First-principles data

Within HSE06, a Rh_{Ge} center in rutile germanium dioxide (P4_2/mnm) (charge +1, spin 1, about D2h symmetry, nucleus: Ge with 6 O at 1.85 to 1.90 Å, 3.47 Å from the atom with the most spin, mean of 4 alike) is found to have a ⁷³Ge NQCC (eQV_zz/h) of 15.8 MHz, a nuclear quadrupole coupling asymmetry η of 0.32, a net unpaired spin inside the atomic Voronoi polyhedron of 0.000 electrons, a net s-electron spin within the atom's projector augmented-wave sphere of -0.001 electrons, a Np↑ − Np↓ in the atom's PAW sphere of -0.001 electrons and an atomic d spin population ρd (PAW sphere) of 0.001 electrons.